Calculated properties

Within MS1, AlGaIn₆N₆As₂ (Cm, No. 8) (remark: doubtful: it includes the strain energy of another functional's geometry) is found to have a ΔH_mix relative to AlIn₃N₃As (Pm) and GaIn₃N₃As (Pm) of -0.308 meV per atom.